First-principles data

[r²SCAN+rVV10] KLaTiO4 [P4/nmm], (100) surface, 3.8 Å film: ionization energy = 5.6 eV
[PBE+D3] HgMgS5Zn3 [R3m, no. 160], (11-20) facet, film thickness 5.8 Å: ionization energy = 5.9 eV
[r2SCAN meta-GGA] GaInNSb [R3m, no. 160], (11-20) facet, film thickness 3.9 Å: ionization energy = 5.3 eV
[DFT (PBE)] AlGa4N5 [I-4, no. 82], (100) facet, film thickness 10.6 Å: ionization energy = 5.6 eV
[DFT (PBE)] F2LiRb [C2/c, no. 15], (001) facet, film thickness 3.9 Å: ionization energy = 6.0 eV
[B3LYP] Mg3O5Zn2 [I4/mmm, no. 139], (110) facet, film thickness 8.5 Å: ionization energy = 6.0 eV
[DFT-LDA] wurtzite GaP, (11-20) facet, film thickness 3.8 Å: ionization energy = 6.0 eV; vs measured: GaP (F-43m): ionisation energy = 6.01 eV
[DFT (PBE)] I4LiNa3 [R-3m, no. 166], (10-10) facet, film thickness 3.9 Å: ionization energy = 5.6 eV